When the point defect O_As in gallium arsenide (GaAs) (charge +1, atom: As with 4 Ga at 2.39 to 2.48 Å, 4.5 Å from the defect) is calculated with DFT-r2SCAN, the ground-state Bader charge of As is -0.66 e and the change in As Bader charge relative to the perfect crystal is 0.01 e.